Calculated properties

DFT-r2SCAN predicts that Li₂TaO₃ (C2/m, #12) has an electron effective mass me* at 13° to [101̄] of 1.3 m_e, an electron effective mass me* at 13° to [101] of 2.0 m_e and an electron effective mass along [010] of 3.8 m_e.
r2SCAN+U gives NaNiP₃O₉ (R3, #146) a me* (∥ ab) of 35 m_e and an electron effective mass along c of 29 m_e.
r2SCAN+rVV10 predicts that CsAgCu₂S₂ (C2/m, #12) has an electron effective mass in a direction tilted 14 degrees from the a axis of 0.36 m_e, an electron effective mass along [010] of 0.53 m_e and an electron mass 14° off the ab-plane normal of 0.74 m_e.
DFT-r2SCAN gives KNa₂PtO₂ (Pnnm, #58) an electron mass parallel to the a-axis of 19 m_e, an electron effective mass along [010] of 20 m_e and an electron effective mass along c of 48 m_e.